DFT results

formula, space group, system, method, remark, result
Hf2ZrS6, -, sheet, DFT-PBE, -, E_vac − E_CBM 5.2 eV
La2SiGeO7, "Cm, #8", -, HSEsol, -, calculated energy band gap 5.9 eV
HgSiN2, "P3m1, #156", at 10 GPa, DFT-PBE, doubtful, DOS within ~0.2 eV of E_F 0.075 states/eV per atom
Sr2SnNbO6, "P4/mmm, #123", -, SevenNet-0 (machine-learned potential), without LO-TO splitting, highest phonon wavenumber at q = 0 (without LO–TO splitting) 617 cm^-1